Calculated properties

Formula & Space group & Theory & Remark & Energy relative to the composition-weighted average of Cu$_2$ZnGeTe$_4$ and Cu$_2$ZnGeS$_4$ in their I$\bar{4}$2m forms [meV atom⁻¹] \\
\hline
Cu2ZnGeTeS3 & Cm & r²SCAN+SOC & doubtful: it includes the strain energy of another functional's geometry & 38.02 \\
ZnCu$_2$GeTe$_3$S & Cm, monoclinic & hybrid DFT (HSE06) & - & 27.03 \\